{"compound": "Lu3HfIr4", "space_group": "#229", "method": "PBE", "magnetic moment per atom [μB per atom]": 0.00}
{"compound": "Gd3TlB4", "space_group": "#187", "method": "r²SCAN", "magnetic moment per atom [μB per atom]": 2.84}
{"compound": "tetragonal VIr", "method": "r²SCAN", "magnetic moment per atom [μB per atom]": 0.00}
{"compound": "La2Rh2Sn3Ge", "space_group": "#38", "method": "r²SCAN", "magnetic moment per atom [μB per atom]": 0.00}
{"compound": "Cs7GdO4S", "space_group": "#146", "method": "PBE", "magnetic moment per atom [μB per atom]": 0.54}
{"compound": "RbGd(CO3)2", "space_group": "#15", "method": "r2SCAN+rVV10", "remark": "the magnetic order is undecided", "magnetic moment per atom [μB per atom]": 0.00}
{"compound": "Th2ZrPt3Sn3", "space_group": "#8", "method": "r²SCAN", "magnetic moment per atom [μB per atom]": 0.00}
{"compound": "CaNiV2O5", "space_group": "C2221", "method": "r2SCAN+U", "magnetic moment per atom [μB per atom]": 0.00}
{"compound": "Na2MnSe4", "space_group": "I-42d", "method": "r²SCAN", "magnetic moment per atom [μB per atom]": 0.00}
{"compound": "Li2Pt(OH)6", "space_group": "P-3", "method": "r2SCAN+rVV10", "magnetic moment per atom [μB per atom]": 0.00}
{"compound": "Ba2SmReO6", "space_group": "#225", "method": "PBE", "remark": "4f moments left out", "magnetic moment per atom [μB per atom]": 0.00}
{"compound": "La2Rh2Cd", "space_group": "P4/mbm", "method": "r²SCAN", "magnetic moment per atom [μB per atom]": 0.00}
{"compound": "Gd4C2NF", "space_group": "R-3m", "method": "r²SCAN", "remark": "the magnetic order is undecided", "magnetic moment per atom [μB per atom]": 3.50}
{"compound": "BeGeN2", "space_group": "#33", "method": "HSE06", "magnetic moment per atom [μB per atom]": 0.00}
{"compound": "NaAs", "space_group": "#19", "method": "r2SCAN+rVV10", "magnetic moment per atom [μB per atom]": 0.00}
{"compound": "InGaS2", "space_group": "#140", "method": "r2SCAN+rVV10", "magnetic moment per atom [μB per atom]": 0.00}